Calculated properties

SnBaP2O8 (#12), silicon atom occupying a phosphorus lattice site, doped with 25% silicon by GGA-PBE => total spin moment per cell 0.959 μ_B, largest single-site spin moment (m_max) 0.255 μ_B
NaAuF4 (I4/mcm), neutral F vacancy, 24-atom cell by GGA-PBE (remark: doubtful) => total spin moment per cell 1 μ_B
CsAlO2 (Fd-3m), neutral Al vacancy, 32-atom cell by GGA-PBEsol => total spin moment per cell 3 μ_B, largest single-site spin moment (m_max) 0.521 μ_B
GaLiS2 (#156), neutral gallium vacancy, supercell of 36 atoms by GGA-PBE (remark: doubtful: the moment doesn't fit the electron count, so bands are partly filled on this k-mesh) => total spin moment per cell 1.5 μ_B, largest single-site spin moment (m_max) 0.679 μ_B
ScYF6 (#225), zirconium atom occupying an yttrium lattice site, 1 in every 4 substituted by GGA-PBEsol => total spin moment per cell 1 μ_B, largest single-site spin moment (m_max) 0.495 μ_B
TlNaSb2Te4 (#2), neutral thallium on the tellurium site (next to 2 Na, 3 Sb and 1 Tl), supercell of 32 atoms by GGA-PBEsol (remark: doubtful) => total spin moment per cell 0.190 μ_B, largest single-site spin moment (m_max) 0.015 μ_B
SeO2 (#26), fluorine atom occupying an oxygen lattice site (site 1 of 3), 1 in every 16 substituted by PBE+D3(BJ) (remark: doubtful: the moment doesn't fit the electron count, so bands are partly filled on this k-mesh) => total spin moment per cell 0.778 μ_B, largest single-site spin moment (m_max) 0.060 μ_B
YAgO2 (#194), neutral silver vacancy, supercell of 32 atoms by GGA-PBEsol => total spin moment per cell 0.990 μ_B, largest single-site spin moment (m_max) 0.082 μ_B
Zn3S2Se (Cm), Sb substituting for S (site 1 of 4), 12.5% Sb by r2SCAN meta-GGA (remark: doubtful) => total spin moment per cell 0.332 μ_B, largest single-site spin moment (m_max) 0.086 μ_B
rock salt MgS, neutral magnesium interstitial, supercell of 54 atoms by GGA-PBE (remark: doubtful: the moment doesn't fit the electron count, so bands are partly filled on this k-mesh) => total spin moment per cell 1.25 μ_B, largest single-site spin moment (m_max) 0.040 μ_B
orthorhombic SiS2, arsenic atom occupying a sulfur lattice site, 1 in every 24 substituted by PBE+D3(BJ) => total spin moment per cell 1 μ_B, largest single-site spin moment (m_max) 0.339 μ_B
Al2O3 (R3m), Pb substituting for Al (6-fold site), 1 in 14 by GGA-PBEsol => total spin moment per cell 0.926 μ_B, largest single-site spin moment (m_max) 0.151 μ_B